Computed values

| compound | case | theory | remark | result |
|---|---|---|---|---|
| amorphous HfO2 surface bearing 6.7 OH groups per nm² | reaction C5HF6O2* + H* → Hhfac at a full inhibitor layer of hexafluoroacetylacetone (enol) (bound by Hhfac + OH* → C5HO2F6* + H2O; 2.5 per nm²), 1.19 nm² cell | transition-state theory on r2SCAN+rVV10 | this method missed its lab check on layers' densities and losses; one patch of a glass that a learned potential made | Arrhenius parameter Ea for the forward rate constant at 250 °C 1.73 eV; log10 of the forward Arrhenius prefactor in s⁻¹ at 250 °C 13.3; common logarithm of the forward-reaction rate coefficient in s⁻¹ at 250 °C -3.3; log10 of the backward rate constant (s⁻¹) at 250 °C 12.8; Arrhenius desorption energy E_des of the gaseous product, T = 250 °C 0.62 eV; log10(ν_des / s⁻¹) of the gaseous product at 250 °C 18.9 |
| bare Mo(110) surface | reaction C4H10O3P* → C4H10O2P* + O* at a full inhibitor layer of butylphosphonic acid (bound by BuPO3H2 → PC4H10O3* + ½ H2; 5.9 per nm²), 1.54 nm² cell | transition-state theory on rev-vdW-DF2//r2SCAN+rVV10 | r2SCAN+rVV10 missed its lab check on layers' densities and losses; a structure isn't fully relaxed; other bonds change too | Arrhenius parameter Ea for the forward rate constant at 250 °C 1.43 eV; common logarithm of the forward-reaction rate coefficient in s⁻¹ at 250 °C -0.3; log10 of forward reaction events per site per second at 250 °C, disregarding the reverse reaction -0.3 |
| amorphous Al2O3 surface bearing 7.2 OH groups per nm² | reaction C2H3O2* + H* → AcOH at a full inhibitor layer of acetic acid (bound by AcOH + OH* → C2H3O2* + H2O; 5.4 per nm²), 1.11 nm² cell | transition-state theory on HSE06-D3(BJ)//r2SCAN+rVV10 | r2SCAN+rVV10 missed its lab check on layers' densities and losses; an unconfirmed saddle; one patch of a glass that a learned potential made; the slab has a lower form; with estimated vibrations | Arrhenius parameter Ea for the forward rate constant at 250 °C 1.82 eV; common logarithm of the forward-reaction rate coefficient in s⁻¹ at 250 °C -4.1; log10 of the backward rate constant (s⁻¹) at 250 °C 8.9 |
| bare Co(0001) surface | reaction C4H9S* → C4H9* + S* at a full inhibitor layer of butanethiol (bound by BuSH → C4H9S* + ½ H2; 6.1 per nm²), 1.47 nm² cell | transition-state theory on optB88-vdW//r2SCAN+rVV10 | r2SCAN+rVV10 missed its lab check on layers' densities and losses; other bonds change too | Arrhenius parameter Ea for the forward rate constant at 250 °C 0.87 eV; common logarithm of the forward-reaction rate coefficient in s⁻¹ at 250 °C 4.8; log10 of forward reaction events per site per second at 250 °C, disregarding the reverse reaction 4.8 |